First-principles data

We ran r²SCAN+U on F8In2MoRb (#12) and found that its effective mass of electrons along the crystallographic c axis is 0.38 mₑ, its electron mass parallel to the b-axis is 4.3 mₑ and its electron effective mass perpendicular to the bc plane is 5.1 mₑ.
We ran r²SCAN on O11Ti4Y2 (#15) and found that its me* at 2° from c is 7.8 mₑ, its electron mass parallel to the b-axis is 10 mₑ and its effective mass of conduction electrons along a direction inclined 2° to the reciprocal lattice vector a* is 27 mₑ.
We ran r²SCAN on NaBa4F10 (C2/m) and found that its a-axis electron effective mass is 2.8 mₑ and its electron mass parallel to the b-axis is 4.6 mₑ.
We ran r²SCAN on AcNa5O4 (#12) and found that its electron mass parallel to the b-axis is 0.35 mₑ, its me* at 17° from c is 0.38 mₑ and its effective mass of conduction electrons along a direction inclined 17° to the reciprocal lattice vector a* is 0.41 mₑ.
We ran r²SCAN+rVV10 on Na3Te4U (#13) and found that its me* at 3° from c is 4.9 mₑ.
We ran r²SCAN+rVV10 on HgZnSe2 (Cm) and found that its electron mass parallel to the b-axis is 0.051 mₑ, its electron mass 10° off the [10−1] direction is 0.055 mₑ and its electron mass 25° off the [101] direction is 0.062 mₑ.
We ran r²SCAN+U+rVV10 on Br4CoCsNa (#11) and found that its effective mass of electrons along the crystallographic c axis is 16 mₑ.
We ran r²SCAN+rVV10 on ordered Zr0.5Ti0.5S2 (#12) and found that its electron mass parallel to the b-axis is 0.55 mₑ, its effective mass of electrons along the crystallographic c axis is 0.63 mₑ and its electron effective mass perpendicular to the bc plane is 2.1 mₑ.
We ran r²SCAN+rVV10 on C4H12AlLi (#14) and found that its electron mass 14° off the [101] direction is 0.56 mₑ, its electron mass parallel to the b-axis is 0.57 mₑ and its electron mass 18° off the [10−1] direction is 0.59 mₑ.
We ran r²SCAN+rVV10 on NaBi2Cl7 (P-1) and found that its electron mass 10° off the [10−1] direction is 0.74 mₑ, its conduction-band effective mass 11° off the ac-plane normal is 1.3 mₑ and its electron mass 20° off the [101] direction is 2.2 mₑ.
When Fe3H6KO14Se2 (#166) is calculated with r²SCAN+U, the effective mass of electrons in the (001) plane is 4.6 mₑ.
When C13H13NO4 (#2) is calculated with r²SCAN+rVV10, the effective mass of electrons at an angle of 3° to the crystallographic a axis is 4.0 mₑ and the electron mass 12° off the [01−1] direction is 21 mₑ.
We ran r²SCAN on CaHNaO4Si (#4) and found that its electron effective mass at 18° from the normal to the ab plane is 0.50 mₑ and its conduction-band effective mass normal to that direction is 0.47 mₑ.
We ran r²SCAN on B2O6PbZn2 (#56) and found that its a-axis electron effective mass is 0.64 mₑ, its effective mass of electrons along the crystallographic c axis is 0.65 mₑ and its electron mass parallel to the b-axis is 1.1 mₑ.
We ran r²SCAN on Ca2Nb2O7 (Cmc21) and found that its a-axis electron effective mass is 0.73 mₑ, its effective mass of electrons along the crystallographic c axis is 4.5 mₑ and its electron mass parallel to the b-axis is 15 mₑ.
We ran r²SCAN on Cu2Na2S4Zr (#12) and found that its electron mass parallel to the b-axis is 0.31 mₑ, its me* at 4° from c is 0.45 mₑ and its effective mass of conduction electrons along a direction inclined 4° to the reciprocal lattice vector a* is 2.6 mₑ.
When CuLaSTe (#166) is calculated with r²SCAN+rVV10, the effective mass of electrons in the (001) plane is 0.22 mₑ and the effective mass of electrons along the crystallographic c axis is 2.1 mₑ.
We ran r²SCAN on Ag2(HF)2(HF2)F2 (C2/c) and found that its electron mass parallel to the b-axis is 3.9 mₑ and its me* at 3° from c is 22 mₑ.
We ran r²SCAN+rVV10 on LiCeTeSe (R3m) and found that its effective mass of electrons in the (001) plane is 2.9 mₑ and its effective mass of electrons along the crystallographic c axis is 2.3 mₑ.
When Ca9Y3Co4O24 (P1) is calculated with r²SCAN+U, the conduction-band effective mass along the [1−10] axis is 3.4 mₑ.
We ran r²SCAN+rVV10 on BiCuP2Se6 (#148) and found that its effective mass of electrons in the (001) plane is 0.16 mₑ and its effective mass of electrons along the crystallographic c axis is 1.1 mₑ.
We ran r²SCAN on AlHSnSr (#156) and found that its effective mass of electrons in the (001) plane is 0.21 mₑ and its effective mass of electrons along the crystallographic c axis is 1.4 mₑ.
When AsCs (#189) is calculated with r²SCAN+rVV10, the effective mass of electrons in the (001) plane is 1.2 mₑ and the effective mass of electrons along the crystallographic c axis is 1.4 mₑ.
When AgCuF4 (I4/mcm) is calculated with r²SCAN, the effective mass of electrons in the (001) plane is 3.3 mₑ and the effective mass of electrons along the crystallographic c axis is 1.0 mₑ.